Computed values

| Compound | Symmetry | System | Theory | Calculated Eg [eV] | experimental value |
|---|---|---|---|---|---|
| ordered Cs0.25Rb0.75H | #221 | uniaxial ε_[110] = +1.5%, ε⊥ = 0 | PBEsol | 2.24 | - |
| tetragonal hafnia | - | -3% (110) biaxial strain | GW (G₀W₀@PBE) | 6.08 | unstrained HfO2 (phase not stated): band gap = 6.0 eV |
| ordered Ta0.5Nb0.5Co3 | #187 | - | PW91 | 0.00 | - |
| ordered Sn0.25Si0.25Ge0.5 | #122 | - | r²SCAN | 0.69 | - |
| AlB4N3As2 | #8 | 3 GPa | r²SCAN+D3(BJ) | 0.45 | - |
| 2H-LiNbS2 | - | 4 GPa | HSE06@PBE | 1.09 | - |
| W4Se5Te3 | P3m1 | - | PBE+D3(BJ) | 0.64 | - |
| CsPbIClBr | #47 | [010], [100] shear strain component = +4.5% | PBE | 1.60 | - |
| Sr2Ge2As3Cl3 | #8 | - | HSE06 | 0.25 | - |
| ordered W0.375Mo0.625N | #25 | 56% unlike-species pairs, Pmm2 ordering | r²SCAN | 0.00 | - |
| Cd4SeTe3 | Cm | -2.4% biaxial strain in the (100) plane | PBEsol | 0.30 | - |
| Ni3Fe | #166 | - | vdW-DF | 0.00 | - |